MoIn4 [Im-3m, #229] by DFT-HSE06 → electronic density of states near the Fermi level (within about 0.2 eV) 0.037 states/eV per atom, modulus of rigidity (Hill average) 55.86 GPa, E_Hill 135.5 GPa, elastic stiffness c11 145.4 GPa, elastic stiffness c12 45.43 GPa, elastic stiffness c44 60.18 GPa
MnPt8 [I4/mmm, #139] by DFT-PBEsol → electronic density of states near the Fermi level (within about 0.2 eV) 1.208 states/eV per atom, electron spin polarization in an energy window around E_F 27.91 %, modulus of rigidity (Hill average) 86.67 GPa, E_Hill 234.8 GPa, elastic stiffness c11 398.6 GPa, elastic stiffness c12 182.7 GPa
ZrIrAl [P63/mmc, #194] by WC → electronic density of states near the Fermi level (within about 0.2 eV) 0.447 states/eV per atom
Sc3GaO [Pmmm, #47] by optB88-vdW → electronic density of states near the Fermi level (within about 0.2 eV) 0.556 states/eV per atom
La2Au3Ga [Pmm2, #25] by r2SCAN+rVV10 → electronic density of states near the Fermi level (within about 0.2 eV) 0.599 states/eV per atom
CsCdBi [P4/nmm, #129] by DFT-PBEsol → electronic density of states near the Fermi level (within about 0.2 eV) 0.124 states/eV per atom, modulus of rigidity (Hill average) 8.80 GPa, E_Hill 22.39 GPa, elastic stiffness c11 35.99 GPa, elastic stiffness c12 7.26 GPa, elastic stiffness c13 10.43 GPa
HfNiGe2 [P4/nmm, #129] by DFT-r2SCAN → electronic density of states near the Fermi level (within about 0.2 eV) 0.550 states/eV per atom
MgNi2Al [P4/mmm], +2.25% uniaxial strain along [110], other dimensions held by DFT (LDA) → electronic density of states near the Fermi level (within about 0.2 eV) 0.538 states/eV per atom, average v_F 4.953 10⁵ m/s, E_strain 4.135 meV per atom, uniaxial tensile stress (negative in compression) 4.856 GPa
Mg4CuGa [I422, #97], -1.5% biaxial strain parallel to (100) by DFT-PBEsol → electronic density of states near the Fermi level (within about 0.2 eV) 0.387 states/eV per atom, average in-plane normal stress (+ tensile, − compressive) -0.827 GPa
Mo4C3Si [Pmm2] by HISS+SOC → electronic density of states near the Fermi level (within about 0.2 eV) 0.250 states/eV per atom
TiIr4Al3 [I4/mmm, #139] by DFT-HSE06 (remark: doubtful: it relaxed to a cell whose proportions differ from the given one's by over 8%) → electronic density of states near the Fermi level (within about 0.2 eV) 0.496 states/eV per atom
Ca2BiSb2 [Immm, #71], +1.2% biaxial strain parallel to (100) by rMS-RPBEl → electronic density of states near the Fermi level (within about 0.2 eV) 0.421 states/eV per atom, E_strain 1.695 meV per atom, average in-plane normal stress (+ tensile, − compressive) 0.665 GPa